Calculated properties

At the HSE06 on r²SCAN geometries level, an O atom (neighbours Ga at 1.93 Å (which has 4 O), Ga at 1.97 Å (5 O), Ga at 1.99 Å (3 O), Zn at 2.07 Å (4 O); 3.2 Å from the defect) at an O vacancy holding one H (charge 0; as H on metal; the missing O was bonded to 3 Ga; nearest metals Ga at 1.7 Å, Ga at 2.0 Å, Ga at 2.0 Å, Zn at 3.5 Å and Ga at 3.5 Å) in amorphous oxide of Ga and Zn in the atomic ratio 2:1 (remark: a learned potential made the glass; this form is never the stable one in HSE06) shows an integrated s spin density within the atom's PAW sphere of 0.007 electrons and a p-projected spin density integrated over the atomic PAW sphere of 0.033 electrons.
According to rev-vdW-DF2//r²SCAN+rVV10, the reaction S(g) → S(surface) on initially bare Rh(111), after adsorbing 8.0 S per nm² (0.75 nm² cell) (remark: r2SCAN+rVV10 missed its lab check; r2SCAN+rVV10's magnetism here may be an artefact) has a mean reaction energy between zero coverage and this coverage of -5.01 eV.